r2SCAN+U predicts that La2MnFeO6 in P21/c has a magnetic energy difference ΔE = E$_{other}$ − E$_{FM}$ (lowest-energy other order) of -84 meV per magnetic atom.
r2SCAN+U gives VB$_3$O$_6$ in P-1 a magnetic energy difference ΔE = E$_{other}$ − E$_{FM}$ (lowest-energy other order) of -102 meV per magnetic atom.
r2SCAN gives cupric chloride in I-42d a magnetic energy difference ΔE = E$_{other}$ − E$_{FM}$ (lowest-energy other order) of -23 meV per magnetic atom.
r2SCAN+U predicts that Cs2MgMnF6 in P4/mmm has a magnetic energy difference ΔE = E$_{other}$ − E$_{FM}$ (lowest-energy other order) of -7 meV per magnetic atom.